| Formula | Symmetry | Functional | Net magnetic moment [μB/atom] |
|---|---|---|---|
| AsHfN3 | C2/m | r2SCAN | 0.00 |
| tin telluride (Sn5Te4) | I4/m | r2SCAN+rVV10 | 0.00 |
| titanium germanide (TiGe) | Cmcm | r2SCAN | 0.00 |
| barium tantalum copper arsenide (BaTaCu2As3) | C2 | r2SCAN | 0.00 |